According to LDA, Ti2SSe2Te (P3m1) has a DOS within ~0.2 eV of EF of 0.394 states/eV per atom.

According to LDA, Mo3 W2 (#139) has a DOS within ~0.2 eV of EF of 0.565 states/eV per atom.

According to TPSS, Hf1 La1 Mg6 (#123) has a DOS within ~0.2 eV of EF of 0.542 states/eV per atom.

At the TPSS level, gamma-SrRh₂As₂ shows a DOS within ~0.2 eV of EF of 0.597 states/eV per atom.

At the LDA (VWN) level, Ag1 Al2 Ba1 Si1 (#107) shows a DOS within ~0.2 eV of EF of 0.316 states/eV per atom.

According to N12, S4 Te2 Zr3 (#164) has a DOS within ~0.2 eV of EF of 0.280 states/eV per atom.

According to vdW-DF2, Ni1 P2 Ta1 (#194) has a DOS within ~0.2 eV of EF of 0.503 states/eV per atom.

According to PBEsol, Al2 Nb1 Ni1 (#59) (in the NbNiCu₂ lattice) has a DOS within ~0.2 eV of EF of 0.728 states/eV per atom.

At the vdW-DF2 level, Cr3 Mn1 Sn2 (#99) shows a DOS within ~0.2 eV of EF of 1.229 states/eV per atom, an arithmetic mean of the Voigt and Reuss shear moduli of 55.05 GPa, a Young's modulus (Voigt–Reuss–Hill average) of 146.0 GPa, a second-order elastic constant C11 of 219.4 GPa, a second-order elastic constant C12 of 89.65 GPa and a second-order elastic constant C13 of 114.2 GPa.

According to optB88-vdW, Al1 Mo5 Nb1 Pt1 (#25) has a DOS within ~0.2 eV of EF of 0.917 states/eV per atom.

At the HISS level, Pr2CuNi3B4 (C222) shows a DOS within ~0.2 eV of EF of 0.380 states/eV per atom, a spin polarization near the Fermi level of 23.05 % and a largest atomic spin magnetic moment of 2.064 μ_B.

At the v2-sregTM level, Ru1 W1 (#221) shows a DOS within ~0.2 eV of EF of 1.351 states/eV per atom, a Fermi velocity averaged over the Fermi surface of 4.277 10⁵ m/s, a spin polarization near the Fermi level of 26.42 % and a largest atomic spin magnetic moment of 0.599 μ_B.

At the PBEsol level, C2 Mo1 N3 Nb4 (#187) shows a DOS within ~0.2 eV of EF of 0.344 states/eV per atom, an arithmetic mean of the Voigt and Reuss shear moduli of 203.1 GPa, a Young's modulus (Voigt–Reuss–Hill average) of 506.4 GPa, a second-order elastic constant C11 of 561.8 GPa, a second-order elastic constant C12 of 243.3 GPa and a second-order elastic constant C13 of 145.3 GPa.

According to PBEsol, C3 Mo1 Nb1 Ta2 (#160) has a DOS within ~0.2 eV of EF of 0.443 states/eV per atom, an arithmetic mean of the Voigt and Reuss shear moduli of 154.9 GPa, a Young's modulus (Voigt–Reuss–Hill average) of 395.8 GPa, a second-order elastic constant C11 of 513.1 GPa, a second-order elastic constant C12 of 182.2 GPa and a second-order elastic constant C13 of 189.9 GPa.

At the HSEsol level, Al4 Cu1 (#187) shows a DOS within ~0.2 eV of EF of 0.333 states/eV per atom.

According to r2SCAN, C1 N2 Ti1 V2 (#156) (remark: doubtful: the cells may be in different spin or electronic states, so their differences needn't come from the stated change) has a DOS within ~0.2 eV of EF of 0.462 states/eV per atom.

At the optB88-vdW level, TaCu3 (P-6m2) shows a DOS within ~0.2 eV of EF of 0.505 states/eV per atom and a Fermi velocity averaged over the Fermi surface of 5.680 10⁵ m/s.

According to PBEsol, Cu1 V1 (#11) has a DOS within ~0.2 eV of EF of 0.909 states/eV per atom, an intraband plasma frequency ωp (isotropic average) of 5.197 eV and an orientation-averaged ρλ product of 7.195 10⁻¹⁶ Ω m².

According to LDA, Al2 Sr1 Y1 (#38) (in the SrCaAl₂ lattice) has a DOS within ~0.2 eV of EF of 0.705 states/eV per atom and a Fermi velocity averaged over the Fermi surface of 3.132 10⁵ m/s.

According to r2SCAN, Ag1 La1 Zn2 (#166) has a DOS within ~0.2 eV of EF of 0.883 states/eV per atom, a Fermi velocity averaged over the Fermi surface of 4.134 10⁵ m/s, an intraband plasma frequency ωp (isotropic average) of 4.692 eV, an ωp (basal plane) of 5.207 eV, a c-axis Drude plasma frequency of 3.436 eV and an orientation-averaged ρλ product of 12.60 10⁻¹⁶ Ω m².

At the vdW-DF-cx level, zirconium(IV) telluride (#166) shows a DOS within ~0.2 eV of EF of 0.309 states/eV per atom.

At the r²SCAN+rVV10 level, Ag1 Cu1 Pb1 Te4 Zn1 (#82) shows a DOS within ~0.2 eV of EF of 0.275 states/eV per atom.

At the r2SCAN level, MgNi2Al (P4/mmm) (+2.25% uniaxial strain along [110]) shows a DOS within ~0.2 eV of EF of 0.538 states/eV per atom, a Fermi velocity averaged over the Fermi surface of 4.947 10⁵ m/s, a strain-induced change in total energy of 3.085 meV per atom and a uniaxial stress (+ tensile, − compressive) of 3.762 GPa.

According to rMS-RPBEl, Hf2 N2 Nb1 V1 (#6) has a DOS within ~0.2 eV of EF of 0.373 states/eV per atom.